Calculated properties

Q: What does HSE06-D3//r²SCAN+rVV10 give for EtOH adsorbed on bare monoclinic ZrO2(001) (coverage 0.93 per nm², reacted: split into C2H5O (on Zr) and H (on O), 1 O-H bond opened) (remark: the surface is metastable, as it has a lower form; other products may be lower)?
A: The reactive adsorption energy from the gas (negative if exothermic) is -2.84 eV.

Task: estimate the r²SCAN+rVV10 result for Ti(OiPr)4 adsorbed on Si0.5Ge0.5(100)-(2×1), with one Cl on each dimer atom (coverage 0.41 per nm², reacted: split into TiC9H21O3Cl (with Cl from the surface, unbound) and C3H7O (on Si), 1 Ti-O bond opened) (remark: not checked against measurements; one random arrangement of the alloy; other products may be lower).
Answer: reactive adsorption energy from the gas (negative if exothermic) -1.09 eV

Task: estimate the ωB97M-V//r²SCAN+rVV10 result for F2 adsorbed on bare GaN(10-10) (coverage 1.01 per nm², reacted: split into 2 × F (on Ga), 1 F-F bond opened) (remark: not checked against measurements).
Answer: reactive adsorption energy from the gas (negative if exothermic) -5.57 eV

Task: estimate the r²SCAN+rVV10 result for SiH2(NHtBu)2 adsorbed on fluorinated bixbyite In2O3(111), with 3.4 bridging F per nm² (coverage 0.56 per nm², reacted: split into SiC8H21N2 (on In and O) and H (on O), 1 Si-H bond opened) (remark: not checked against measurements; electrons probably enter the slab's conduction band, so it's sensitive to the cell and method; other products may be lower).
Answer: reactive adsorption energy from the gas (negative if exothermic) -2.70 eV

Q: What does RPBE-D3//r²SCAN+rVV10 give for F2 on bare wurtzite-structured ZnO(10-10) (coverage 0.75 per nm², reacted: split into 2 × F (on Zn), 1 F-F bond opened) (remark: not checked against measurements; the gap nearly closes, so it's sensitive to the cell and method)?
A: The reactive adsorption energy from the gas (negative if exothermic) is -3.58 eV.

Q: What does r²SCAN+rVV10 give for acetic acid adsorbed on bare Si(111), with adatoms and rest atoms (2×2) (coverage 0.65 per nm², reacted: 1 of its O on 1 Si, 1 of its C on 1 Si, inserted into a surface bond, and in the surface 1 Si-Si bond opened) (remark: this method missed its lab check; other products may be lower)?
A: The reactive adsorption energy from the gas (negative if exothermic) is -1.46 eV.

Task: estimate the ωB97M-V//r²SCAN+rVV10 result for HBr adsorption on the bare tetragonal-phase SrTiO3(001) slab, TiO2 termination (coverage 0.83 per nm², reacted: split into Br (on Ti) and H (on O), 1 Br-H bond opened) (remark: not checked against measurements; the real surface's reconstruction is left out; other products may be lower).
Answer: reactive adsorption energy from the gas (negative if exothermic) -2.00 eV

Q: What does HSE06-D3//r²SCAN+rVV10 give for NF3 adsorbed on hydroxylated m-HfO2(001), 7.6 bridging OH nm⁻² (coverage 0.95 per nm², reacted: split into NO (with O from the surface, on O) and 3 × F (on Hf), 3 F-N bonds opened) (remark: not checked against measurements; other products may be lower)?
A: The reactive adsorption energy from the gas (negative if exothermic) is -5.44 eV.

Task: estimate the HSE06-D3//r²SCAN+rVV10 result for HNMe2 adsorbed on hydroxylated α-Al2O3(0001), with 5.1 terminal OH and 5.1 bridging OH per nm² (coverage 0.73 per nm², reacted: C2H8N (with H from the surface, unbound)) (remark: not checked against measurements; other products may be lower).
Answer: reactive adsorption energy from the gas (negative if exothermic) -1.97 eV

Task: estimate the rev-vdW-DF2//r²SCAN+rVV10 result for Zr(NEtMe)4 adsorbed on fluorinated rutile SnO2(110), with 4.7 terminal F and 4.7 bridging F per nm² (coverage 0.58 per nm², reacted: its Zr on 2 F, rearranged, and in the adsorbate 1 N-N bond formed) (remark: not checked against measurements; electrons probably enter the slab's conduction band, so it's sensitive to the cell and method; depends on the slab's thickness; other products may be lower).
Answer: reactive adsorption energy from the gas (negative if exothermic) -4.11 eV

Q: What does vdW-DF2 give for OH/TiC(100), clean surface (coverage 0.82 per nm², reacted: split into O (on C and Ti) and H (on C), 1 O-H bond opened) (remark: the same calculation in r2SCAN+rVV10 missed its lab check; other products may be lower)?
A: The reactive adsorption energy from the gas (negative if exothermic) is -3.28 eV.

Task: estimate the ωB97M-V//r²SCAN+rVV10 result for CF adsorbed on the α-cristobalite SiO2 (101) surface with 2.4 OSiMe3 nm⁻² and 2.4 OH nm⁻² (coverage 0.61 per nm², reacted: C2H3F (with CH3 from the surface, on Si)) (remark: not checked against measurements; one of several forms of this termination; other products may be lower).
Answer: reactive adsorption energy from the gas (negative if exothermic) -2.99 eV